Within r²SCAN+rVV10, H2 adsorbed on fluorinated anatase TiO2(101), with 5.2 terminal F and 5.2 bridging F per nm² (coverage 0.86 per nm², intact) is found to have a deformation energy of the surface of 0.00 eV, a deformation energy of the adsorbate of 0.00 eV, an interaction energy of the deformed adsorbate and surface of -0.06 eV, a nonlocal dispersion term of the adsorption energy of -0.04 eV, a zero-point energy change on adsorption of 0.04 eV and a highest harmonic wavenumber of the adsorbate of 4407 cm-1.

Within detailed balance with unit sticking on rev-vdW-DF2, CH2CCHCCH adsorbed on Ir(100) (remark: this method missed its lab check on binding energies) is found to have a log10 of the desorption rate constant in s⁻¹ (200 °C) of -40.8, a log10 of the desorption rate constant in s⁻¹ (300 °C) of -30.1 and a log10 of the desorption rate constant in s⁻¹ (400 °C) of -22.6.

a Pca2_1 Hf0.5Zr0.5O2 (101) slab in vacuum (4 cation layers) (polar c axis, layer-by-layer Hf/Zr ordering, OH⁻ and H⁺ adsorbed on the positive and negative faces respectively, each at 1 per 37 Å²) was studied in r²SCAN+rVV10 (remark: not checked against measurements), where its surface stress along the cell's 5.04 Å edge (positive if tensile) equals 0.21 N/m, its surface stress perpendicular to the cell's 5.04 Å edge (positive if tensile) equals 4.87 N/m and its magnitude of the shear surface stress along the cell's 5.04 Å edge equals 1.60 N/m.

gaseous Mn(EtCp) (name: (ethylcyclopentadienyl)manganese) was studied in G0W0@ωB97X-D3(BJ)//ωB97X-D3(BJ) (remark: not checked against measurements), where its binding energy of occupied level 1 (counted from the highest, with levels of like energy grouped) equals 6.9 eV, its binding energy of occupied level 2 (counted from the highest, with levels of like energy grouped) equals 8.1 eV, its binding energy of occupied level 3 (counted from the highest, with levels of like energy grouped) equals 8.3 eV, its binding energy of occupied level 4 (counted from the highest, with levels of like energy grouped) equals 8.5 eV, its binding energy of occupied level 5 (counted from the highest, with levels of like energy grouped) equals 8.8 eV and its binding energy of occupied level 6 (counted from the highest, with levels of like energy grouped) equals 11.9 eV.

The Ge-Ge pair (Ge_La–Ge_La) in hexagonal La2O3 (P-3m1) (lowest formation energy configuration for each q) was studied in HSE06 (remark: the pair may not be bound; not checked against measurements), where its transition level above the valence band top at a hydrostatic volume change of -1.5% (+2/0) equals 2.916 eV, its transition level above the valence band top at a hydrostatic volume change of +1.5% (+2/0) equals 2.944 eV, its transition level above the valence band top at -2% biaxial strain in the (001) plane (+2/0) equals 2.925 eV, its transition level above the valence band top at +2% biaxial strain in the (001) plane (+2/0) equals 2.844 eV, its transition level above the valence band top at -1% strain under uniaxial stress along [100] in the most favourable orientation (+2/0) equals 2.943 eV and its transition level above the valence band top at +1% strain under uniaxial stress along [100] in the most favourable orientation (+2/0) equals 2.993 eV.

a bilayer of GaSe-type Ga2SSe (S-Ga-Ga-Se from the bottom) in AbbA CaaC stacking (sites labeled bottom to top, uppercase for anions and lowercase for cations) was studied in rev-vdW-DF2 (remark: not checked against measurements), where its valence band maximum relative to the vacuum above equals -5.630 eV and its conduction band minimum relative to the vacuum above equals -4.053 eV.

F on O's site in amorphous In-Zn oxide (In:Zn = 2:1) (at an O site originally bonded to Zn at 1.87 Å, In at 2.04 Å, Zn at 2.05 Å) was studied in HSE06 (relaxed in HSE06) (remark: a learned potential made the glass; not checked against measurements; one site in one model; a lower form exists), where its Fermi level, counted upwards from the conduction band minimum, at which the ion takes two electrons and parts into a neutral O vacancy and a distant ion (charge +1) equals 0.71 eV.

P on O's site in wurtzite ZnO (P63mc) (net spin 1 μB at charge +2 and 0 μB at charge +1) was studied in r2SCAN (remark: one charge is never the lowest (negative U); the spin is unsure; such values missed their lab check), where its relaxation energy (charge +2, from the geometry of charge +1) equals 0.69 eV, its Huang Rhys factor (charge +2, from the geometry of charge +1) equals 39, its effective phonon energy (charge +2, along the +2/+1 configuration coordinate) equals 13 meV, its relaxation energy (charge +1, from the geometry of charge +2) equals 0.73 eV, its Huang Rhys factor (charge +1, from the geometry of charge +2) equals 40 and its effective phonon energy (charge +1, along the +2/+1 configuration coordinate) equals 14 meV.

Within TASK on r²SCAN geometries, rutile GeO2 (P42/mnm) with a 2.08% Nb fraction on the Ge sublattice (7.5×10²⁰ cm⁻³) (periodically repeated neutral dopants, lattice constants fixed at the undoped r2SCAN values, no SOC) (remark: not checked against measurements) is found to have a magnetic moment per dopant of 1 μB, a magnetic moment on Nb of 0.82 μB and a magnetic moment on Nb's neighbors of -0.12 μB.

HO2⁻-induced Hf–O scission in Hf(OH)3-OHf(OH)3 (a cluster mimicking HfO2) in aqueous medium via a pathway that preserves the reagent's O–O bond (3 extra explicit H2O, [etchant] = 1 M, incoming ligand coordinates to the metal first) was studied in LC-ωPBE-D3(BJ)/SMD//B3LYP-D4 (remark: this method missed its lab check; includes the metal's uptake of water; the metal may hold too few waters; forms with a further bridge, which can be much lower, were left out), where its Gibbs energy of the third intermediate relative to the separated reactants (with the bond whole and a new group other than water on the metal, 25 °C) equals -148.8 kJ/mol, its Gibbs energy of the fourth transition state relative to the separated reactants (Hf-O breaks, 25 °C) equals -104.1 kJ/mol and its Gibbs energy of the product complex relative to the separated reactants (25 °C) equals -120.1 kJ/mol.

SiH3Cl on the N(CH3)2-modified NbSi2(10-12) slab (silicon termination, initial N(CH3)2 surface density 3.9 per nm²) (surface cell area 1.53 nm²) was studied in optB88-vdW//rev-vdW-DF2 (remark: the same calculation in rev-vdW-DF2 missed its lab check on clean surfaces; an adsorbed state may be short-lived), where its adsorption energy (negative if bound) equals -0.42 eV.

Within r2SCAN, AlSb (F-43m) at a substitutional Ge doping level of 2.7×10²⁰ cm⁻³ (Sb-site dopant fraction x = 1.56%) (periodic doping, neutral charge state, lattice vectors held at pristine r2SCAN+rVV10 values, SOC off) (remark: not checked against measurements) is found to have a calculated band gap of the undoped host of 1.469 eV.

GaP (F-43m) at 6.25% Be occupancy of the Ga site (1.5×10²¹ Be atoms per cm³) (periodically repeated neutral dopants, lattice constants fixed at the undoped r2SCAN values, no SOC) was studied in HSE06 on r²SCAN geometries (remark: this method missed its lab check), where its optical effective mass of the holes equals 0.480 m_e and its unscreened plasma energy equals 2.10 eV.

A Cd dopant on an Al site (Cd_Al) in RuAl intermetallic (Pm-3m) (chemical potentials bounded by the elemental phases or spontaneous vacancy formation, competing compounds not considered) was studied in r2SCAN (remark: not checked against measurements), where its solution energy (Ru-rich, Cd from bulk Cd) equals 1.71 eV and its solution energy (Al-rich, Cd from bulk Cd) equals 3.13 eV.

Within rev-vdW-DF2, Re at the coincidence interface of Mo(110) with two sheets of graphene (interfacial area of 1.12 nm² per solute, 16:22 surface-cell matching, rotated 6.2°, strains of -0.1% and -2.6% applied to the graphene) (remark: the same calculation in r2SCAN missed its lab check; an idealized interface, with no sites tried inside the graphene) is found to have a Rice-Wang change in the work of separation per solute atom (negative if embrittling) (solute on the graphene fracture surface) of 7.76 eV.

The etch step (*Ge)SiCl3 → *GeCl + SiCl2(g) (SiCl2 leaving) on Ge(111), with one H on each top Ge atom (1.25 nm² cell) was studied in r²SCAN+rVV10 (remark: the saddle covers only part of the step), where its Ge-Cl distance at the transition state (a bond that the reaction forms) equals 2.45 Å, its Si-Cl distance at the transition state (a bond that the reaction breaks) equals 2.34 Å and its Si-Ge distance at the transition state (a bond that the reaction breaks) equals 2.90 Å.

Within HISS, a-In-Ge-O (In:Ge = 5:1) containing an H_i defect (electron chemical potential at the CBM, 18 sampled sites that can bind excess electrons) (remark: a learned potential made the glass; not checked against measurements) is found to have a share of sites whose stable charge is +1 of 100 %.

The reaction H2Se(g) → SeH* + H* (dissociative adsorption; SeH goes to the Ga atom and H to the P atom) at two bonded surface atoms (bare Ga and bare P) on clean GaP(110) (1.25 nm² cell) was studied in transition-state theory on r²SCAN+rVV10 (remark: this method missed its lab check on barriers), where its log10 of the rate of crossing the barrier in s⁻¹ (from the gas at 1 Torr, per free site, 400 °C) equals 4.4, its log10 of the rate of crossing the barrier in s⁻¹ (from the gas at 1 Torr, per free site, 550 °C) equals 4.1, its log10 of the rate of crossing the barrier in s⁻¹ (from the gas at 1 Torr, per free site, 700 °C) equals 3.9, its log10 of the rate constant of crossing the barrier in s⁻¹ (from the adsorbed state, 400 °C) equals 8.4, its log10 of the rate constant of crossing the barrier in s⁻¹ (from the adsorbed state, 550 °C) equals 9.3 and its log10 of the rate constant of crossing the barrier in s⁻¹ (from the adsorbed state, 700 °C) equals 10.0.

Within G₀W₀@r²SCAN + r²SCAN relaxation energies, an Ar interstitial (Ar_i) in zincblende BP (F-43m) (remark: the carriers may be the host's own; a lower state may be missing; not converged with the cell's size; not checked against measurements) is found to have a transition level above valence band (+1/0) of 0.81 eV.

a shorted MIM structure with ZrN(001) plates and a (001)-oriented Pca2_1 Hf0.5Zr0.5O2 insulator (8 cation planes thick, ordered alloy, rock-salt ZrN strained to fit the film, abrupt single-domain model, polarization counted from cubic fluorite, polarized from bottom to top, with one O moved from the film's outermost layer into the electrode at the top interface, one per 53 Å², neutral cell, planes counted from the interface that the polarization points away from) was studied in r²SCAN+rVV10 (remark: not checked against measurements), where its defect-induced band shift relative to the Fermi level in cation plane 1 equals -0.10 eV, its defect-induced band shift relative to the Fermi level in cation plane 2 equals -0.09 eV, its defect-induced band shift relative to the Fermi level in cation plane 3 equals -0.07 eV, its defect-induced band shift relative to the Fermi level in cation plane 4 equals -0.05 eV, its defect-induced band shift relative to the Fermi level in cation plane 5 equals -0.05 eV and its defect-induced band shift relative to the Fermi level in cation plane 6 equals -0.06 eV.

an isolated slab with 6 metal-atom layers built from bulk P21/c HfO2 in the (-111) orientation (with 2 H2O taken up on each face, doped with 2 N for O and 1 O vacancy per 44 Å² cell, dopants in the outermost cation layer) was studied in PBEsol on r²SCAN+rVV10 geometries (remark: the same calculation in r2SCAN+rVV10 missed its lab check), where its segregation energy from the film's middle (negative if favorable) equals -1.889 eV per N.

Within transition-state theory on RPBE with r²SCAN+rVV10's prefactor, a single In adatom at a close-packed step of Pt(100) (remark: the same calculation in r2SCAN+rVV10 missed its lab check on barriers; the prefactor is assumed, and may be tenfold off) is found to have a rate per path of descending the step by exchange (25 °C) of 0.13 s⁻¹, a rate per path of descending the step by exchange (100 °C) of 69 s⁻¹, a rate per path of descending the step by exchange (250 °C) of 83000 s⁻¹ and a rate per path of descending the step by exchange (400 °C) of 4.3e+06 s⁻¹.

Within r²SCAN on r²SCAN+rVV10 geometries, one Ar atom in a-Ta3N5 (at one cell's bottleneck, in a ring of 5 Ta and 5 N atoms, centred 1.58 Å from the nearest atom of the undisturbed glass, closest contact Ar to N 2.49 Å) (remark: not checked against measurements; a learned potential made the glass; bonds of the glass change; a lower path may be missing) is found to have a barrier to permeation (highest point of the easiest path through the glass, relative to the free gas) of 6.87 eV and a barrier to diffusion (highest point of the easiest path through the glass, relative to the lowest site) of 5.33 eV.

A Ga atom (in C2H6Ga; bonded to 2 C, and to 3 Co of the surface) of the adsorbed product of the step GaMe3 → GaMe2* + Me* on clean Co(0001) surface (at a coverage of 1.19/nm²) was studied in RPBE ΔSCF on r²SCAN+rVV10 geometries (remark: not checked against measurements; the product may have lower forms), where its core-level Ga 2p3/2 binding-energy shift (relative to Ga bonded to 3 C in gaseous GaMe3, after adding the adsorbate-free surface's work function) equals -2.09 eV.